First-principles data

HfB2 (hafnium diboride) (P6/mmm, No. 191), Zr solute, rich limits from the elemental reference phases or the onset of spontaneous vacancy formation, neglecting secondary compound phases; r²SCAN (remark: this method missed its lab check; may not be converged with the cell's size; this route is in doubt); equilibrium activation energy for diffusion by the Hf vacancy mechanism, relative to its most stable site (Hf-rich limit) 11.28 eV; equilibrium activation energy for diffusion by the Hf vacancy mechanism, relative to its most stable site (B-rich limit) 8.07 eV